Calculated properties

Crystal; System; Method; Remark; Result
anatase TiO2 (I41/amd) with Ta on 1.56% of the Ti sites (4.6×10²⁰ cm⁻³); periodic array of neutral dopants, at the undoped r2SCAN lattice, no spin-orbit coupling; LAK on r2SCAN geometries; the same calculation in HSE06 missed its lab check; "calculated electron-induced band gap change in the pristine host (jellium model, equal carrier density) 0.021 eV; optical effective mass m*_opt of the dopant-free host with as many extra electrons and a uniform neutralizing background 0.802 mₑ; bare plasma energy of the jellium-doped host at the same electron density 0.886 eV"
Hg-doped InP (F-43m, 6.1×10²⁰ cm⁻³, 3.12% of In sites substituted); periodic array of neutral dopants, at the undoped r2SCAN+rVV10 lattice, no spin-orbit coupling; r²SCAN; the same calculation in HSE06 missed its lab check; "calculated hole-induced band gap change in the pristine host (jellium model, equal carrier density) 0.012 eV; increase in the optical gap ΔEg,opt (undoped host, equal hole density in jellium) 0.336 eV; optical effective mass of the undoped host with the same number of holes in a jellium background 0.515 mₑ; unscreened plasma energy of the pristine host with as many holes and a uniform compensating background charge 1.28 eV"